DFT results

Within r²SCAN, Na3Li2AlSi2O8 in Cmce, orthorhombic is found to have an electron m* (∥ c) of 0.49 m_0, a conduction-band effective mass along a of 0.51 m_0 and an effective mass of electrons along the crystallographic b axis of 0.51 m_0.